First-principles data

monoclinic K3AlO3 in C2/m, neutral Al vacancy (V_Al), 28-atom cell by DFT-r2SCAN -> mean outward relaxation of the nearest neighbours around the defect 0.298 Å, max. displacement of host atoms 0.393 Å
Sc5Co2Te in Fmmm, neutral Sc-on-Co antisite, 32-atom cell by DFT-r2SCAN -> mean outward relaxation of the nearest neighbours around the defect 0.207 Å, max. displacement of host atoms 0.410 Å
Zn7S2Te5 in R3m, neutral S vacancy (site 2 of 2), 42-atom cell by DFT-HSE06 -> mean outward relaxation of the nearest neighbours around the defect -0.080 Å, max. displacement of host atoms 0.812 Å
YScInAl in F-43m, neutral Al-on-Y antisite, 32-atom cell by DFT-r2SCAN -> mean outward relaxation of the nearest neighbours around the defect -0.192 Å, max. displacement of host atoms 0.200 Å